| crystal | theory | remark | enthalpy of reaction at 298 K [eV] |
|---|---|---|---|
| 5 MoO2Cl2(g) + 3 SiCl4(g) + 21 H2(g) → Mo5Si3(s) + 22 HCl(g) + 10 H2O(g) | ωB97M-V with measured sublimation enthalpies and rev-vdW-DF2's formation energy of the solid | this method missed its lab check | 0.02 |
| reaction MoH2Cp2(g) + 2 SiH3CH3(g) → MoSi2(s) + CpH(g) + 7/2 C2H2(g) + 11/2 H2(g) | ωB97M(2) with measured sublimation enthalpies and rev-vdW-DF2's formation energy of the solid | the same calculation in ωB97M-V missed its lab check | 6.84 |